{"compound": "monoclinic Hf2InYO7", "space_group": "C2, No. 5", "method": "GGA-PBEsol", "remark": "doubtful: the cell and its end members may not have kept one structure", "energy of mixing from In2Hf2O7 and Y2Hf2O7 in the C2/m structure [meV/atom]": 2.642}